According to MACE-MPA-0 (machine-learned potential), NiCo2Sn2 (P3m1) has a bulk modulus of 128 GPa. At the GGA-PBEsol level, TiPO4 (titanium(III) orthophosphate) (Cmcm) ((010)-plane biaxial strain: +1%) shows an energy relative to the unstrained cell of 1.499 meV/atom and a mean in-plane stress, positive in tension of 2.522 GPa. According to r²SCAN, MoSiC2 (P3m1) (+1.5% uniaxial strain parallel to [0001]) has a mean transverse strain of -0.330 %. According to GGA-PBE, Ca2Sc2CAs2 (P-6m2) (+3.6% uniaxial strain parallel to [0001]) has an energy relative to the unstrained cell of 8.228 meV/atom and a uniaxial stress, positive in tension of 3.116 GPa. According to GGA-PBE, Y2OTe2 (P-6m2) has an electron effective mass of 0.48 electron masses. According to DFT-LDA, InBNSb (R3m) has a volume of 16.9 Å³ per atom. According to r²SCAN, AgCl (silver monochloride) (P6_3mc) (remark: doubtful: it includes the strain energy of another functional's geometry) has an energy relative to the rocksalt structure of 51.19 meV/atom. At the GGA-PBEsol level, Mn2GeB (Pmn21) shows a density of 7.446 g/cm³, a mean distance to the nearest neighbour of 2.121 Å, a lattice constant a of 2.921 Å, a lattice constant b of 6.284 Å, a lattice constant c of 4.698 Å and a mean distance from the Ge site to its 9 nearest neighbours of 2.439 Å.